We ran GGA-PBEsol on the band of the Hf-Cl stretch of Cl bonded to Hf (the higher in wavenumber of 2 such; one mode per cell) at the reacting site after the step O-HfCl3* + MeOH → O-HfCl2(OMe)* + HCl (earlier: HfCl4 binds at O-H and loses Cl as HCl) on SiO₂(101) (α-cristobalite, 4.9 single silanols/nm²) (1.6 nm² cell) (remark: not checked against measurements; the product may have lower forms; less sure, as it couples to atoms that were held) and found that its infrared band strength per cell for out-of-plane polarisation is 35 km/mol.